First-principles data

At the ωB97M-V/C-PCM//B3LYP-D4 level, HF-induced Zr–O bond scission in Zr(OSiH3)2(OH)-OSiH3 (a cluster representing zirconium silicate) in water (3 additional explicit waters, etchant concentration 1 mol/L, via initial coordination of the entering group to the metal) (remark: this method missed its lab check; includes the metal's uptake of water; the metal may hold too few waters; forms with a further bridge, which can be much lower, were left out) shows a free energy of the product complex with respect to the isolated reactants at 25 °C of -58.7 kJ/mol.

According to PBE0-D3(BJ)/SMD//B3LYP-D4, the aqueous-phase Ge–Ge cleavage reaction of Ge(OH)F2-GeH3 (a cluster model for Ge) with F⁻ (3 extra explicit H2O, [etchant] = 1 M, associative pathway) (remark: this method missed its lab check) has a free energy of the product complex with respect to the isolated reactants at 25 °C of 7.7 kJ/mol.

According to r²SCAN-D4/SMD//B3LYP-D4, HF-induced Zr–O bond scission in ZrF3-OSi(OH)3 (a cluster representing zirconium silicate) in water (3 additional explicit waters, etchant concentration 1 mol/L, via initial coordination of the entering group to the metal) (remark: this method missed its lab check; includes the metal's uptake of water; the metal may hold too few waters; forms with a further bridge, which can be much lower, were left out) has a free energy of the product complex with respect to the isolated reactants at 25 °C of -86.7 kJ/mol.

At the ωB97M-V/SMD//B3LYP-D4 level, the cleavage of the V–O bond by HF in water for the VO(OH)2-OVO(OH)2 cluster model of V2O5 (3 additional explicit waters, etchant concentration 1 mol/L, via initial coordination of the entering group to the metal) (remark: this method missed its lab check; includes the metal's uptake of water; the metal may hold too few waters; forms with a further bridge, which can be much lower, were left out) shows a free energy of the product complex with respect to the isolated reactants at 25 °C of 30.3 kJ/mol.

At the r²SCAN-D4/SMD//B3LYP-D4 level, the aqueous cleavage of the Ga-O bond of Ga(OH)2(H2O)-OGa(OH)2(H2O) (a cluster model of Ga2O3) by HF2⁻ (3 further explicit waters, etchant at 1 mol/L, a path on which the metal first binds the new group) (remark: this method missed its lab check; includes the metal's uptake of water; the metal may hold too few waters; forms with a further bridge, which can be much lower, were left out) shows a free energy of the product complex with respect to the isolated reactants at 25 °C of -34.9 kJ/mol.

At the ωB97M-V/SMD//B3LYP-D4 level, the Y(OH)2(H2O)-OSi(OH)3 + OH⁻ reaction in water (Y–O bond breaking, Y silicate cluster model) (3 additional explicit water molecules, 1 M etchant, hydrolysis) (remark: this method missed its lab check; includes the metal's uptake of water; the metal may hold too few waters; forms with a further bridge, which can be much lower, were left out) shows a free energy of the product complex with respect to the isolated reactants at 25 °C of -51.5 kJ/mol.

At the ωB97M-V/SMD//B3LYP-D4 level, the aqueous cleavage of the Si-N bond of Si(NH2)(OH)2-N(SiH3)2 (a cluster model of silicon nitride) by H2PO4⁻ (3 further explicit waters, etchant at 1 mol/L, associative path) (remark: this method missed its lab check) shows a free energy of the product complex with respect to the isolated reactants at 25 °C of -15.5 kJ/mol.

According to r²SCAN-D4/SMD//B3LYP-D4, acidic Si-O hydrolysis of SiF3-OHf(OH)3 (Hf silicate cluster) with H3O⁺(aq) (3 extra explicit H2O, [etchant] = 1 M, associative pathway) (remark: this method missed its lab check; includes the metal's uptake of water; the metal may hold too few waters; forms with a further bridge, which can be much lower, were left out) has a free energy of the product complex with respect to the isolated reactants at 25 °C of -33.3 kJ/mol.

At the ωB97M-V/SMD//B3LYP-D4 level, the aqueous cleavage of the W-O bond of WO2(OH)-OWO2OH (a cluster model of WO3) by water (helped by NH3) (3 further explicit waters, etchant at 1 mol/L, hydrolysis) (remark: this method missed its lab check; includes the metal's uptake of water; the metal may hold too few waters; forms with a further bridge, which can be much lower, were left out) shows a free energy of the product complex with respect to the isolated reactants at 25 °C of -53.8 kJ/mol.

At the ωB97M-V/C-PCM//B3LYP-D4 level, HO2⁻ cleavage of the Si–N bond in Si(NHSiH3)(NH2)2–NH2 (Si3N4 cluster model) in aqueous solution, without O–O bond scission (3 extra explicit H2O, [etchant] = 1 M, associative pathway) (remark: this method missed its lab check) shows a free energy of the product complex with respect to the isolated reactants at 25 °C of -15.9 kJ/mol.

At the PBE0-D3(BJ)/SMD//B3LYP-D4 level, the aqueous cleavage of the Si-N bond of Si(OSiH3)3-NHSiH3 (a cluster model of silicon oxynitride) by HF2⁻ with NH4⁺ (3 further explicit waters, etchant at 1 mol/L, its parts already together, associative path) (remark: this method missed its lab check) shows a free energy of the product complex with respect to the isolated reactants at 25 °C of -15.3 kJ/mol.

According to ωB97M-V/C-PCM//B3LYP-D4, F⁻-mediated splitting of Ti(OH)2F-OTi(OH)3 (TiO2 model cluster) at its Ti–O bond under aqueous conditions (3 additional explicit waters, etchant concentration 1 mol/L, via initial coordination of the entering group to the metal) (remark: this method missed its lab check; includes the metal's uptake of water; the metal may hold too few waters; forms with a further bridge, which can be much lower, were left out) has a free energy of the product complex with respect to the isolated reactants at 25 °C of -27.0 kJ/mol.

According to r²SCAN-D4/SMD//B3LYP-D4, the aqueous cleavage of the Si-O bond of Si(CH3)(OH)2-OSiH3 (a cluster model of a low-k organosilicate) by H2F3⁻ (3 further explicit waters, etchant at 1 mol/L, associative path) (remark: this method missed its lab check) has a free energy of the product complex with respect to the isolated reactants at 25 °C of -2.1 kJ/mol.

At the r²SCAN-D4/SMD//B3LYP-D4 level, neutral In–P bond hydrolysis in In(OH)2(H2O)–PH2 (InP cluster model) in water (1 extra explicit H2O, pure water with no added etchant, hydrolytic mechanism) (remark: this method missed its lab check; includes the metal's uptake of water; the metal may hold too few waters) shows a free energy of the product complex with respect to the isolated reactants at 25 °C of 32.9 kJ/mol.

According to r²SCAN-D4/SMD//B3LYP-D4, HF2⁻ attack on a Zr(OH)3-OZr(OH)3 cluster representing ZrO2 with Zr–O bond rupture in aqueous medium (3 additional explicit waters, etchant concentration 1 mol/L, via initial coordination of the entering group to the metal) (remark: this method missed its lab check; includes the metal's uptake of water; the metal may hold too few waters; forms with a further bridge, which can be much lower, were left out) has a free energy of the product complex with respect to the isolated reactants at 25 °C of -132.8 kJ/mol.

According to ωB97M-V/C-PCM//B3LYP-D4, the In-N hydrolysis step in acidic wet etching of InN (modeled by the InCl2(H2O)-NH2 cluster) with aqueous H3O⁺ (3 additional explicit water molecules, 1 M etchant, hydrolysis) (remark: this method missed its lab check; includes the metal's uptake of water; the metal may hold too few waters) has a free energy of the product complex with respect to the isolated reactants at 25 °C of -33.5 kJ/mol.

At the LC-ωPBE-D3(BJ)/SMD//B3LYP-D4 level, HF-induced Si–O bond scission in Si(CH3)F2–OSiH3 (low-k OSG cluster model) in water (3 extra explicit H2O, [etchant] = 1 M, associative pathway) (remark: this method missed its lab check) shows a free energy of the product complex with respect to the isolated reactants at 25 °C of 37.9 kJ/mol.